DFT results

We ran optB88-vdW on the (010) surface of W3Ag [Immm] (6.6 Å film) and found that its E_vac − EF is 5.18 eV.
When the (100) surface of Pd3Zr [I4/mmm] (7.9 Å film) is calculated with SOGGA, the E_vac − EF is 4.22 eV.